PET-OMAD-S (machine-learned potential) predicts that cubic Mg4 N4 Ti1 (P-43m, #215) has a softest optical mode frequency at q = 0 (negative if unstable) of 196.8 cm⁻¹.

revPBE predicts that cubic In1 Li2 Pb1 (Fm-3m, #225) has a softest optical mode frequency at q = 0 (negative if unstable) of 62.70 cm⁻¹.